Computed values

[r2SCAN] Li2CN2 in R-3m: static dielectric constant = 5.6
[r²SCAN+rVV10] Na3LuF6 in R3: static dielectric constant = 5.0
[r²SCAN+rVV10] AuInCl4 (gold indium chloride) in C2/c: static dielectric constant = 5.8
[r²SCAN+rVV10] BaGeP2Se6 in P2_1: static dielectric constant = 12.0
[PBEsol] Ho2ZnTiO6 (holmium zinc titanium oxide) in P2_1/c: static dielectric constant = 48.7
[r²SCAN+rVV10] LiBO2 in I-42m: static dielectric constant = 3.8
[r2SCAN] LiVO3 (lithium vanadium oxide) in R3c: static dielectric constant = 19.1 [observed: LiVO3 (C2/c): static permittivity 20 (single crystal, along Z)]
[r²SCAN+rVV10] Te7O12F4 in P1: static dielectric constant = 18.3